Computed values

| Crystal | Symmetry | System | Method | θ_D from elastic constants [K] |
|---|---|---|---|---|
| YLuNb2O8 | Cm | - | DFT-PBEsol | 350.7 |
| hexagonal SrAuP | P-6m2 | - | DFT-PBEsol | 259.5 |
| orthorhombic Mg3S2Se | Immm | - | DFT-PBEsol | 493.5 |
| orthorhombic NaAlSTe | I212121 | - | DFT-PBEsol | 209.1 |
| InGaNAs | Pmn21 | - | PET-OMat-S (machine-learned potential) | 343.5 |
| trigonal Ca2PbTe3 | P-3m1 | - | DFT-PBEsol | 213.5 |
| tetragonal YAg4Zn2 | I4/mmm | - | DFT-PBEsol | 221.1 |
| MgGa2O4 | Cmcm | - | MACE-MPA-0+D3(BJ) (machine-learned potential) | 618.3 |
| tetragonal CdPbSe2 | P4/mmm | - | vdW-DF2 | 198.8 |
| ScSe | P63/mmc | - | DFT-r2SCAN | 392.1 |
| rhombohedral LaPd2Si | R-3m | - | DFT-PBEsol | 232.4 |
| Sr2Al3 | Fdd2 | - | DFT-PBEsol | 299.2 |
| monoclinic Y2ZnSnN4 | Pm | - | DFT-PBEsol | 310.1 |
| trigonal BaTaBiO6 | P312 | - | DFT-PBEsol | 280.8 |
| monoclinic Li2CdSiSe3Te | Cm | - | SevenNet-l3i5 (machine-learned potential) | 191.2 |
| orthorhombic La3BiAs2 | Immm | - | DFT-PBEsol | 239.2 |
| Ba2HFI2 | P-4m2 | - | vdW-DF2 | 177.3 |
| tetragonal KGaSiS4 | I-4 | - | DFT-HSE06 | 280.5 |
| HgSO4 | Pmn21 | - | DFT-r2SCAN | 263.1 |
| Li2MgCdAs2 | P-4m2 | - | DFT-PBEsol | 350.5 |
| orthorhombic Sc2HfSe4 | Cmmm | - | DFT-PBEsol | 316.0 |
| W2TaNbC4 | Pmmm | - | DFT-PBEsol | 599.9 |
| orthorhombic ZrTaNb2N4 | Pmm2 | - | DFT-PBEsol | 665.8 |
| rhombohedral GaAl5N5Sb | R3 | - | DFT-PBEsol | 582.5 |
| hexagonal TiCuIn | P63/mmc | - | DFT-PBEsol | 364.1 |
| orthorhombic V2CoSi2 | Immm | - | DFT-PBEsol | 637.2 |
| SrPb2F6 | Immm | - | DFT-PBEsol | 259.6 |
| HfVB4 | Pmma | 2 + 2 superlattice | DFT-PBEsol | 818.6 |
| triclinic RbCdBiBr3Cl3 | P1 | - | DFT-HSE06 | 111.8 |
| monoclinic Sr2PdPtBi2 | Pc | - | DFT-PBEsol | 166.4 |
| tetragonal BeInAlSe4 | I-4 | - | DFT-PBEsol | 271.1 |
| monoclinic ZrWSn2S8 | C2/m | - | DFT-PBEsol | 254.4 |